bare Si0.5Ge0.5(100) slab with surface dimers buckled in a p(2 × 2) pattern, F atom (in F5W; bonded to W; F-W 1.86 Å) of reacted WF6 (split into F5W (on Ge and Si) and F (on Si)), surface coverage 0.82 nm⁻²
functional: HSE06 ΔSCF on r2SCAN+rVV10 geometries
remark: its lab check passed, but had no case like this; one random arrangement of the alloy; other products may be lower; less sure, as electrons probably drifted into a level that the hole pulls down
core-level F 1s binding energy (from the vacuum level of the adsorbate-free surface, calibrated to one measured line): 689.44 eV